Crystal	Space group	Case	Theory	Remark	Result
Si(100)-(2×1), with one Cl on each dimer atom	-	one impact of a neutral 25 eV Xe atom, incident along the normal, aimed at a point 0.1 Å from the highest Si atom, on a line that passes 0.75 Å from Cl 1.9 Å above the top and 0.10 Å from Si at the top, slab at 0 K, at the moment of the greatest force on the projectile	r2SCAN molecular dynamics	one trajectory, not a mean	total force on the impinging particle 16.1 eV/Å; separation between the projectile and its nearest Cl neighbour 2.14 Å; depth of the projectile relative to the highest host atom (positive below, negative above) -3.49 Å; E_kin of the projectile 14.40 eV
F dopant at the O site of amorphous Ga-Zn-O with cation ratio Ga:Zn = 1:1	-	-	DD-PBE0	a learned potential made the glass; not checked against measurements; a lower hop is often missed; one hop doesn't show how mobile it is	σ over sites of the minimum single-hop migration barrier, F at q = +1 0.44 eV
the reaction CH2NH2* → CH2NH* + H* on Al/Cu-terminated θ-CuAl2(101)	-	-	rev-vdW-DF2	this method missed its lab check	ETS − EIS, with the adsorbed reactant as initial state 1.14 eV
HfO2/SiO2 on Si0.5Ge0.5(001) strained to Si	-	O atom (bonded to 3 Hf at 2.08 to 2.16 Å; 4.3 Å into the amorphous HfO2 from the SiO2/HfO2 interface nearest the channel's upper face) in a stack	r2SCAN ΔSCF on HSE06 geometries	atoms' shifts narrowly missed their lab check; one small model of the interface; the alloy is an ordered stand-in; a final state kept from drawing electrons into an empty level; includes this model's interface dipole	O 1s core-level shift relative to the mean binding energy inside the amorphous SiO2 on the channel's top face -1.71 eV
amorphous In-Ga oxide (In:Ga = 1:5)	-	Ga atom (bonded to 4 O; 3.50 Å from the defect) at interstitial H (charge -1; as H on metal; nearest metals Ga at 1.6 Å, Ga at 2.9 Å, In at 3.4 Å, In at 3.4 Å and Ga at 3.5 Å)	r²SCAN	not checked against measurements; a learned potential made the glass; usually not the lowest form at this charge; without the cell's charged background, about 0.2 eV higher per unit of positive charge; with the core hole its sign may differ	initial-state Ga 1s binding energy relative to the average for gallium in the defect-free film 0.19 eV; ΔEB(Ga 1s, initial state) with respect to the same site in the defect-free cell 0.05 eV
Hf interstitial in a-Cu50Zr50	-	relaxed from the largest voids, mean over sites	r²SCAN	a learned potential made the glass	Hf Bader charge at the local minimum 0.61 e; volume of the Bader basin of Hf at its resting site 18.8 Å3; Hf magmom, relaxed site 0 μ_B; nearest-neighbor distance of Hf in the relaxed structure 2.62 Å
clean C54-TiSi2(001)	-	surface Ti atom (bonded to 7 Si, and to N of the adsorbate; 0.1 Å above the adsorbate-free surface's top heavy atom; one of 2 alike) beside intact adsorbed Zr(NMe2)4, coverage 0.64 per nm²	RPBE ΔSCF on r2SCAN+rVV10 geometries	its lab check passed, but had no case like this; the thin slab distorts; the surface is metastable, as it has a lower form; its calibration, in a metal, may not carry over; a bond of the surface opens	EB(Ti 2p3/2) (EF = 0, calibrated to one experimental line) 454.06 eV
Ti2CN	I41/amd, #141	Fe_Ti, an ordered alloy	optB86b-vdW on r2SCAN geometries	-	local magnetic moment on Fe 2.26 μ_B
a-Ga2O3	-	O atom (bonded to 3 Ga at 1.86 to 1.93 Å) (the 2nd highest in coupling of 3 such), defect-free, quenched sample 5	r2SCAN with semicore states	such values missed their lab check; a learned potential made the glass	¹⁷O quadrupolar coupling constant C_Q 5.45 MHz
SiO2 with an underlying Si3N4 layer	-	N atom (bonded to 3 Si at 1.68 to 1.77 Å; bonded to the added Si; 6.5 Å into the amorphous Si3N4 from the other interface) at interstitial Si (charge 0; 6.6 Å into the amorphous Si3N4 from the interface) in a stack	HSE06 ΔSCF	atoms' shifts narrowly missed their lab check; one small model of the interface; includes a wider rearrangement of the stack; a bond of the stack has broken; not converged with the cell's size	N 1s core-level shift with respect to the mean binding energy in the interior of a-Si3N4 without the defect -0.64 eV
Si diffusion along the Σ13 (510)[001] STGB in bcc W	-	-	r²SCAN	this method missed its lab check	E_seg relative to the most stable bulk W site (negative = bound) -2.09 eV
4H-silicon carbide	P63mc, #186	Mg_Si–C_Si, 4H polytype, charge 0, spin 1, on the hexagonal site of Si and the quasi-cubic site of Si, about C1 symmetry, nucleus: Si with 4 C at 1.86 to 1.89 Å, 1.86 Å from the atom with the most spin	r2SCAN on HSE06 geometries	the ground state is unsure	N↑ − N↓ in the atom's Voronoi cell 0.004 electrons
1T-HfS2-monolayer-supported In2 cluster	-	lowest form found, unreacted with the surface	PBEsol	the same calculation in r2SCAN+rVV10 missed its lab check	average adatom–adatom binding energy per atom of the cluster, isolated-adatom reference (positive = attractive) -0.09 eV; single-atom removal energy, referenced to an isolated adatom on the surface -0.18 eV; cluster binding energy per atom with respect to atoms in vacuum (> 0 if bound) 2.42 eV
•Si≡O_3 centre near the polar-face 4H-SiC/SiO2 interface	-	4.6 Å into the amorphous SiO2 from interface 1, the Si face, (0001), of 4H-SiC against SiO2, total charge +1, reaction: Si-H → bare Si + H on a nearby anion	r²SCAN	one path at one site in one model; the products have a lower arrangement; the same calculation in HSE06 missed its lab check	energy of the final state relative to the neutral passivated site alone and a hole at the valence edge of 4H-SiC 2.34 eV
ordered Ga0.875Al0.125As	F-43m, #216	Ru_Al, an ordered alloy	HSE06	unreliable, as a larger cell changes the relaxation energy greatly	Franck–Condon shift for electron capture at charge +1 0.16 eV; ⟨ħω⟩ (e⁻ capture, initial q = +1) 23 meV
monoclinic zirconium oxide	-	Nb_Zr–Mg_Zr, charge -2, spin 1/2, about C1 symmetry, nucleus: Mg with 6 O at 2.04 to 2.28 Å, part of the defect, 3.16 Å from the atom with the most spin	DD-PBE0 on HSE06 geometries	the isotropic part lacks core polarization	²⁵Mg isotropic hyperfine coupling constant -1.50 MHz; anisotropic ²⁵Mg hyperfine coupling constant b (A∥ = a + 2b) -0.16 MHz
monoclinic HfO2	P21/c	Be on Hf's site, charge 0, atom: O with 1 O at 1.49 Å and 1 Hf at 2.13 Å, 1.9 Å from the defect	r²SCAN	metastable, as the same atoms form a lower defect	ground-state Bader charge of O -0.69 e; defect-induced change in the Bader charge on oxygen 0.60 e
a-In–Ga–Zn–O with cation ratio In:Ga:Zn = 2:3:1	-	O atom (bonded to 2 In and 1 Ga; 2.92 Å from the defect) at an O vacancy (charge 0; the missing O was bonded to 1 In and 2 Ga; nearest metals In at 1.6 Å, Ga at 1.8 Å, Ga at 2.1 Å, In at 2.9 Å and In at 3.6 Å)	r²SCAN	not checked against measurements; a learned potential made the glass; with the core hole its sign may differ	initial-state O 1s binding energy relative to the average for oxygen in the defect-free film -0.67 eV; ΔEB(O 1s, initial state) with respect to the same site in the defect-free cell 0.15 eV
CsCl-type RuAl bicrystal with Sn-for-Ru substitution at its Σ5 (310)[001] symmetric tilt boundary	-	1.18 solute atoms per nm²	PBEsol	not checked against measurements	segregation energy from the same sort of site in bulk RuAl (negative if bound) at the most stable site -0.97 eV
H2 dissociation (H2* → 2 H*) on Ir(211) with 2.2 preadsorbed Cp ligands per nm²	-	1.82 nm² cell	r2SCAN+rVV10//rev-vdW-DF2	the same calculation in rev-vdW-DF2 missed its lab check on clean surfaces' barriers; any barrier to entering the layer is left out; the saddle is mainly another motion than the bond's breaking	apparent activation energy relative to the gas-phase reactant -0.07 eV
platinum	Fm-3m, #225	Br_i, most stable site, Br next to 4 Pt, Br taken from HBr with release of H2	PBEsol on rescaled r2SCAN geometries	not checked against measurements; run without spin, though r2SCAN would give the crystal moments; the small cell strains the interstitial, raising its energy	dissolution energy neglecting zero-point vibrations 7.41 eV; solution energy including r2SCAN zero-point energy 7.43 eV
clean (0001) facet of α-phase Al2O3	-	ordered monolayer of the phosphonic acid C7H9O3P (R-PO(OH)2 → RPO3H* + H*, R = benzyl, H* on a surface anion)	r2SCAN+rVV10 on rev-vdW-DF2 geometries	not checked against measurements; a small difference, which magnifies errors; at one density or more, protons moved, so the layer isn't quite the equation's product; at one density or more, includes a rearrangement of the surface	differential reaction energy per molecule from 2.56 to 3.41 molecules/nm² (negative = favorable) -2.0 eV
amorphous In-Ga oxide (In:Ga = 1:1)	-	In atom (with a share of the trapped electrons; neighbours O at 2.17, 2.18, 2.18 and 2.24 Å; nearest metal Ga at 3.09 Å; 1.96 Å from the defect) at an O vacancy (charge 0; the missing O was bonded to 3 In and 1 Ga; nearest metals Ga at 1.5 Å, In at 2.0 Å, In at 2.4 Å, In at 2.5 Å and Ga at 3.5 Å)	HSE06 on r2SCAN geometries	such values missed their lab check, which had only other elements; a learned potential made the glass	nuclear quadrupole interaction constant C_Q(¹¹⁵In) 334 MHz; ηQ 0.11
interstitial O near the interface of amorphous Al2O3 on amorphous In3GaZn2O8	-	2.4 Å into the amorphous In3GaZn2O8 from interface 1, bonded to 2 Ga + 1 O at charge +2, bonded to 2 Ga + 1 Zn at charge -2	r²SCAN	one site in one model; the defect moves or rebonds away from this site; its depth differs with its charge; the same calculation in HSE06 missed its lab check	effective U for charge state 0 0.69 eV